DFT results

Crystal; Symmetry; Functional; Result
Cs2ZnRuC6N6; Fm-3m, No. 225; r2SCAN shifted to the HSE06 gap; "direct absorption edge (α = 10 μm⁻¹) 6.09 eV; direct contribution to the absorption coefficient at 589 nm 0.00 per μm; ideal solar cell efficiency for a 0.5 μm thick absorber with direct absorption only 0.0 %"
Cu3Ag2Cl8; C2/m, No. 12; r2SCAN+U; cell volume per atom 22.4 Å³/atom
La5PdGe2; Pbam; DFT-r2SCAN; "plasma frequency 1.58 eV; square root of the mean-square Fermi velocity 2.19 ×10⁵ m/s; ρλ 46.3 ×10⁻¹⁶ Ω m²; minimum plasma frequency 1.16 eV; highest plasma frequency ωp in any direction 2.13 eV; ρλ along the most favorable axis 26.8 ×10⁻¹⁶ Ω m²"
Mg3Sb; Pm-3m, No. 221; DFT-r2SCAN; "electric field gradient Vzz at Mg -0.82 ×10²¹ V/m²; electric field gradient asymmetry η at the magnesium nucleus 0.00; magnitude of e²qQ/h at the Mg site 3.96 MHz; highest-frequency Mg NQR line 1.19 MHz; electric field gradient Vzz at Sb 0.00 ×10²¹ V/m²"
Ir2CoTi3; P4/mmm, No. 123; DFT-r2SCAN; cell volume per atom 14.4 Å³/atom
SrCa2Ag3; P4/mmm; DFT-r2SCAN; "average Bader volume of Sr 21.3 Å3; average Bader volume of Ca 15.2 Å3; average Bader volume of Ag 35.7 Å3"
Ca2YMg3; P4/mmm; DFT-r2SCAN; "mean net atomic charge of Ca from Bader analysis 1.20 e; mean net atomic charge of Y from Bader analysis 0.91 e; mean net atomic charge of Mg from Bader analysis -1.10 e"
CoK2RbH6; Fm-3m, No. 225; DFT-r2SCAN; electronic band gap at the r2SCAN level without SOC 2.65 eV
ordered Hg0.5Cd0.5Se2C2N2; I-4, No. 82; DFT-r2SCAN; "in-plane electron effective mass m*ab 1.3 mₑ; conduction-band effective mass along c 1.5 mₑ"
Tl2Fe(SeO3)2; C2/m; r2SCAN+U+rVV10; "hole DOS mass mdh 14 mₑ; valence-band effective DOS at 300 K 1.3e+21 cm⁻³; separation of the two highest valence bands in the VBM spin channel 0.75 eV"
InRhNiTi; I-4m2, No. 119; DFT-r2SCAN; cell volume per atom 14.8 Å³/atom
MnMg14Sb; P-6m2, No. 187; DFT-r2SCAN; cell volume per atom 22.0 Å³/atom